Calculated properties

[PET-OMat-S+D3(BJ) (machine-learned potential)] GaSe, neutral Ga-on-Se antisite in a sheet, 36-atom cell, Ga-rich: formation energy = 2.0 eV
[revTPSS] ZrRe₂ (P6₃/mmc): density of states within about 0.4 eV of the Fermi level = 0.935 states/eV per atom
[r2SCAN meta-GGA] HfVO₄ (P2₁), neutral vacant O site (site 4 of 4), 24-atom cell: mean outward shift of the defect site's first shell of neighbours = 0.186 Å, largest shift of a host atom = 0.252 Å
[GGA-PBEsol] low cristobalite (silicon dioxide): theoretical widest gap near the Fermi level = 5.502 eV, theoretical gap between filled and empty levels = 5.502 eV; vs expt.: SiO2 (amorphous, fused silica): band gap = 9.0 eV (298 K)